DFT results

formula & symmetry & system & functional & remark & lowest zone-center optical phonon frequency (negative if imaginary) [cm⁻¹] \\
\hline
K$_2$LiAs & P6$_3$/mmc & - & PBEsol & - & 54.67 \\
NiSb$_2$ & Pnnm & +0.8% (010) biaxial strain & PET-MAD-S 1.6 (machine-learned potential) & - & 81.98 \\
AgBiO$_2$ & R$\bar{3}$m & - & PBE & - & 36.11 \\
3R-AgScO$_2$ & - & - & PBE & - & 93.05 \\
HfSe$_2$ & P4$_2$/nmc & - & LDA & - & -43.97 \\
Hg$_5$Se$_4$Te & I$\bar{4}$m2 & - & PBEsol & - & 14.05 \\
LuInSi$_2$O$_7$ & C2 & - & MACE-MPA-0+D3(BJ) (machine-learned potential) & - & 98.82 \\
MnAl$_2$B$_6$ & C2/m & - & MACE-MPA-0 (machine-learned potential) & - & 134.2 \\
MnFeNi2 & C2/m & - & MACE-MPA-0 (machine-learned potential) & not the ground state & 111.3 \\
ScZnInO$_4$ & R3m & -2.4% [11$\bar{2}$0] uniaxial strain, lateral dimensions fixed & SevenNet-l3i5+D3(BJ) (machine-learned potential) & - & 74.67 \\
Ba$_2$ZnH$_6$ & I4/mmm & - & PBEsol & - & -221.4 \\
GeSe & - & sheet & PBEsol & - & 70.82 \\